According to PET-OMAD-S (machine-learned potential), the point defect Zn_Te⁰ (site 1 of 2) in Zn4S2SeTe (space group P3m1) (48-atom cell, chemical potentials of the pure elements) has a formation energy E_f of 2.42 eV.
At the DFT-HSE06 level, the point defect V_Sn⁰ in Mg7InSn2 (space group I4/mmm) (30-atom cell, chemical potentials of the pure elements) (remark: doubtful: it includes the strain energy of another functional's geometry) shows a formation energy E_f of 1.97 eV.
According to r2SCAN+D3(BJ), a neutral Pt vacancy (site 1 of 2) in HfPt4Se10 (space group P-3m1) (45-atom cell, from the pure elements) has a formation energy E_f of 3.56 eV.
At the PET-MAD-S 1.6 (machine-learned potential) level, the point defect Cu_i⁰ in LaCu2Ga3 (space group P6/mmm) (36-atom cell, chemical potentials of the pure elements) shows a formation energy E_f of 1.88 eV.